First-principles data

Crystal & Case & Functional & Distance from the Cu atom to its nearest neighbour, O (charge +1) [Å] & Displacement of the Cu atom from the lattice site (charge +1) [Å] \\
\hline
rutile (TiO2) & copper-for-titanium substitution (CuTi) & DD-RSH-CAM & 1.94 & 0.28 \\